When PdNi3SiGe3 in Pm (+3.6% uniaxial strain along [100], other dimensions held) is calculated with LDA (remark: doubtful), the strain energy Es is 12.98 meV/atom. We ran r²SCAN on Cd4HgSe5 in I-4m2 (+1% biaxial strain in the (100) plane) and found that its strain energy Es is 1.195 meV/atom and its ⟨σ∥⟩ (tension positive) is 0.763 GPa. When CeB6 in Pm-3m ([111] axis strained uniaxially by -0.5%) is calculated with SevenNet-l3i5 (machine-learned potential), the strain energy Es is 0.125 meV/atom and the uniaxial tensile stress (negative in compression) is -0.805 GPa. When BN in P6_3/mmc ((0001) biaxial strain, ε = +1.2%) is calculated with optB88-vdW, the strain energy Es is 8.275 meV/atom and the ⟨σ∥⟩ (tension positive) is 11.99 GPa. When Sn5GeSi4 in Imm2 (-3% biaxial strain in the (001) plane) is calculated with PET-OMat-S (machine-learned potential), the strain energy Es is 15.12 meV/atom and the ⟨σ∥⟩ (tension positive) is -2.955 GPa. When CdAl13Co2 in Amm2 ((001) biaxial strain, ε = -0.5%) is calculated with CHGNet 0.3.0 (machine-learned potential) (remark: doubtful: it relaxed to a cell whose proportions differ from the given one's by over 8%), the strain energy Es is 0.225 meV/atom and the ⟨σ∥⟩ (tension positive) is -0.403 GPa. We ran r²SCAN on a nanosheet of ordered W0.5Mo0.5SSe (ε = +3.2% along the shortest lattice translation, zero transverse strain) and found that its strain energy Es is 11.59 meV/atom and its uniaxial stress as force per unit width (positive for tension) is 3.838 N/m. When TaNiAl2 in I-4m2 (+3% uniaxial strain along [110], other dimensions held) is calculated with PET-MAD-S 1.6 (machine-learned potential), the strain energy Es is 12.90 meV/atom and the uniaxial tensile stress (negative in compression) is 8.961 GPa. When BiIn in Immm (under uniaxial strain of +1% in the [100] direction, other dimensions fixed) is calculated with MACE-MPA-0 (machine-learned potential), the strain energy Es is 0.713 meV/atom and the uniaxial tensile stress (negative in compression) is 0.730 GPa. We ran MACE-MPA-0+D3(BJ) (machine-learned potential) on YSc2Al2N5 in R3m (-0.75% biaxial strain in the (10-10) plane) and found that its strain energy Es is 1.589 meV/atom and its ⟨σ∥⟩ (tension positive) is -3.251 GPa. We ran GGA-PBE on ordered In0.5Ga0.5As in Cm ([100] axis strained uniaxially by +2.4%) and found that its strain energy Es is 3.805 meV/atom and its uniaxial tensile stress (negative in compression) is 1.954 GPa. When GeSi3 in P3m1 (+3% biaxial strain in the (0001) plane) is calculated with GGA-PBEsol, the strain energy Es is 23.27 meV/atom and the ⟨σ∥⟩ (tension positive) is 5.599 GPa. When InCuAu2 in P4/mmm (+3% biaxial strain parallel to (001), zero out-of-plane strain) is calculated with GGA-PBE (remark: doubtful), the strain energy Es is 18.45 meV/atom. We ran EAM (force field) on MoTi in Cmmm (sheared by +1.12% between the [100] and [010] axes) (remark: doubtful: it relaxed to a cell whose proportions differ from the given one's by over 8%) and found that its strain energy Es is 0.603 meV/atom and its τ is 1.044 GPa. When ordered In0.4Ga0.4Al0.2As in Cm (under uniaxial strain of +1.5% in the [001] direction, other dimensions fixed) is calculated with r²SCAN, the strain energy Es is 1.738 meV/atom and the uniaxial tensile stress (negative in compression) is 1.515 GPa. When Pb5Se3Te2 in C2/m (-0.8% biaxial strain in the (0001) plane) is calculated with GFN1-xTB (tight binding), the strain energy Es is 0.955 meV/atom and the ⟨σ∥⟩ (tension positive) is -0.676 GPa. We ran GGA-PBEsol on SrMnO3 in C2221 (+3% biaxial strain in the (001) plane, other dimensions held) (remark: not the ground state; doubtful) and found that its strain energy Es is 17.78 meV/atom. When ordered Cd0.5Hg0.5Se0.5Te0.5 in P3m1 ([0001] axis strained uniaxially by -1%) is calculated with GGA-PBEsol, the strain energy Es is 0.587 meV/atom and the uniaxial tensile stress (negative in compression) is -0.558 GPa. When SnSi2Ge3 in P3m1 (+2% uniaxial strain along [0001], other dimensions held) is calculated with GFN1-xTB (tight binding), the strain energy Es is 3.840 meV/atom and the uniaxial tensile stress (negative in compression) is 2.443 GPa. When TaScCl8 in P2 (sheared by +6.75% between the [010] and [100] axes) is calculated with PET-MAD-S 1.6+D3(BJ) (machine-learned potential), the strain energy Es is 4.399 meV/atom and the τ is 0.808 GPa. When Ba2H3NO6 in P-62m (+3.6% biaxial strain parallel to (0001), zero out-of-plane strain) is calculated with GGA-PBEsol, the strain energy Es is 9.843 meV/atom and the ⟨σ∥⟩ (tension positive) is 3.574 GPa. When 2H-SiC in P63mc (+1.12% shear strain between [0001] and [1-100]) is calculated with PET-OMAD-S (machine-learned potential), the strain energy Es is 0.666 meV/atom and the τ is 1.792 GPa. When SrCuNiAs2 in I-4m2 (+2.25% biaxial strain in the (110) plane) is calculated with PET-OMat-S (machine-learned potential), the strain energy Es is 5.352 meV/atom and the ⟨σ∥⟩ (tension positive) is 1.959 GPa. We ran LDA on ordered Sn0.25Ge0.75Se in Pm ((001) biaxial strain, ε = -3%) and found that its strain energy Es is 13.40 meV/atom and its ⟨σ∥⟩ (tension positive) is -3.091 GPa.